Simulation summary

Task: estimate the HSE06 on r2SCAN geometries result for an O atom (bonded to 3 In; 2.35 Å from the defect) at interstitial H (charge +1; as a hydroxyl; nearest metals Ga at 2.4 Å, In at 2.7 Å, Ga at 3.0 Å, Zn at 3.1 Å and Ga at 3.4 Å) in amorphous indium gallium zinc oxide with an atomic ratio of In:Ga:Zn = 1:4:1 (remark: such values missed their lab check; a learned potential made the glass).
Answer: quadrupole coupling C_Q of ¹⁷O 5.20 MHz

Task: estimate the r2SCAN result for an O atom (bonded to 3 In; 2.64 Å from the defect) at interstitial H (charge -1; as a hydroxyl; nearest metals In at 2.6 Å, Zn at 2.8 Å, In at 2.8 Å, In at 2.9 Å and In at 3.0 Å) in amorphous indium gallium zinc oxide with an atomic ratio of In:Ga:Zn = 3:1:1 (remark: such values missed their lab check; a learned potential made the glass; it may ionize in a larger cell; metals trap two of the electrons, and in HSE06 such forms are almost never as stable as charge +1; includes a lasting rearrangement of the glass).
Answer: quadrupole coupling C_Q of ¹⁷O 5.76 MHz and field-gradient asymmetry η 0.49

Task: estimate the r2SCAN result for an O atom (neighbours Zn at 1.89 Å (which has 3 O), Zn at 2.06 Å (4 O), Zn at 2.06 Å (4 O), In at 2.25 Å (5 O); 1.57 Å from the defect) at an O vacancy (charge +2; the missing O was bonded to 1 In and 3 Zn; nearest metals Zn at 2.1 Å, Zn at 2.1 Å, In at 2.5 Å, Zn at 2.8 Å and In at 3.3 Å) in indium zinc oxide (amorphous, 1 In per 3 Zn) (remark: such values missed their lab check; a learned potential made the glass).
Answer: quadrupole coupling C_Q of ¹⁷O -1.31 MHz and field-gradient asymmetry η 0.51

Task: estimate the HSE06 on r2SCAN geometries result for an O atom (bonded to 4 Zn; 3.91 Å from the defect) at interstitial H (charge +1; as a hydroxyl; nearest metals Zn at 2.4 Å, Ga at 2.5 Å, Zn at 2.6 Å, Zn at 2.6 Å and Zn at 2.8 Å) in gallium zinc oxide (amorphous, 1 Ga per 5 Zn) (remark: such values missed their lab check; a learned potential made the glass; includes a lasting rearrangement of the glass; the sign means little, as η is near 1).
Answer: quadrupole coupling C_Q of ¹⁷O -2.42 MHz